crystal & case & theory & remark & doping-induced change in vacuum-level offset (absolute value) [eV] \\
\hline
isolated slab with 6 metal-atom layers built from bulk P21/c HfO2 in the (-111) orientation & with 2 H2O taken up on each face, doped with 1 Ti for Hf per 44 Å² cell, dopants in the middle layers & LDA on r2SCAN+rVV10 geometries & not checked against measurements; sensitive to the arrangement of H & 0.10 \\